Simulation summary

formula  symmetry  case  theory  remark  result
bare Ru(0001) surface  -  reaction Hf(NEtMe)4 → Hf(NEtMe)3* + NEtMe* (Hf(NEtMe)4 = tetrakis(ethylmethylamido)hafnium) at a full inhibitor layer of butanethiol (bound by BuSH → C4H9S* + ½ H2; 5.7 per nm²), less one molecule per cell,, 1.57 nm² cell  rev-vdW-DF2//r2SCAN+rVV10  not checked against measurements; from a constrained structure, not a true saddle  apparent activation energy relative to the separated reactants 5.01 eV; E_a from the adsorbed state 5.64 eV; transition-state energy difference between the inhibited and uninhibited surfaces (inhibited − uninhibited, each at its best site) 7.32 eV
Sr3Tl5  Cmcm  r2SCAN structure, axes b < a < c  r2SCAN + Boltzmann transport with a constant relaxation time  this method missed its lab check on Hall coefficients for a constant mean free path; a component's sign depends on the scattering that is assumed  normal Hall coefficient at 295 K (low field along a, negative for n-type conduction) -2.62 ×10⁻¹⁰ m³/C; ordinary R_H at 295 K (H ∥ b, low-field limit, negative if electron-like) -3.08 ×10⁻¹⁰ m³/C; ordinary weak-field Hall coefficient at 295 K with the field along the c axis (negative for electron-like carriers) -0.647 ×10⁻¹⁰ m³/C; ordinary Hall coefficient R_0 in the weak-field limit at 295 K, averaged over directions (negative for electron-like carriers) -2.12 ×10⁻¹⁰ m³/C
tungsten mononitride  Pm-3m, no. 221  Ti impurity, rich limits set by the pure elements or spontaneous vacancies, ignoring other compounds  RPBE on r2SCAN geometries  not checked against measurements; this route is in doubt  activation energy for interstitial diffusion at equilibrium under W-rich conditions, referenced to the most stable site 6.05 eV; activation energy for interstitial diffusion at equilibrium under N-rich conditions, referenced to the most stable site 6.05 eV
initially clean anatase TiO2(101) after substitution of 1.7 O atoms per nm², each by 2 F  -  1.16 nm² cell  r2SCAN+rVV10  -  Bader charge state (average net charge) of newly added F attached to 2 Ti -0.71 e; average F–Ti distance for added F with 2 bonded Ti neighbours 1.988 angstrom
3R-molybdenum disulfide  R3m, no. 160  gallium-for-molybdenum substitution, in the growth that favours it most, with chemical potentials relative to the elements of -2.04 eV for Ga and -2.97 eV for Mo  r2SCAN+rVV10 with HSE06 band edges  not checked against measurements  formation energy at the VBM for charge state +2 4.58 eV; formation energy at the VBM for charge state 0 3.81 eV; formation energy at the VBM for charge state -1 4.22 eV; formation energy at the VBM for charge state -2 5.12 eV; formation energy with the Fermi level at midgap 3.51 eV
low-density a-InGaZnO4 model with ρ = 5.24 g·cm⁻³  -  O atom (bonded to 2 In and 2 Zn; 3.32 Å from the defect) at an O vacancy (charge 0; the missing O was bonded to 2 In and 1 Zn; nearest metals In at 1.6 Å, In at 1.7 Å, Zn at 2.2 Å, Ga at 3.2 Å and Zn at 3.3 Å)  DFT-r2SCAN  such values missed their lab check; a learned potential made the glass  C_Q (e²qQ/h) of ¹⁷O -3.59 MHz; EFG tensor asymmetry 0.78
β-Si3N4(0001) with 6.0 NH2 and 6.0 NH per nm²  -  band of the Si-N stretch of NH2 bonded to Si (mixed with the motion of the slab's own bonds; one mode per cell) at the reacting site before the step N-MoF5* + N2H4 → N-MoF4(NHNH2)* + HF (earlier: MoF6 binds at N-H and loses F as HF; one surface proton had also moved), 1.5 nm² cell  DFT-PBEsol  not checked against measurements; less sure, as it couples to atoms that were held  IR band intensity per simulation cell (electric field along the surface normal) 12 km/mol
shorted MFM stack of RuAl(110)/o-Hf0.5Zr0.5O2(001) (Pca21)/RuAl(110)  -  8 cation planes thick, ordered alloy, CsCl-type RuAl strained to fit the film, abrupt single-domain model, polarization counted from cubic fluorite, polarized from bottom to top, with one O vacancy in the outermost layer at the top interface, one per 79 Å², neutral cell, planes counted from the interface that the polarization points away from  r2SCAN+rVV10  not checked against measurements  change in band position relative to the Fermi level in cation plane 7 on introducing the defect -0.07 eV; change in band position relative to the Fermi level in cation plane 8 on introducing the defect 0.04 eV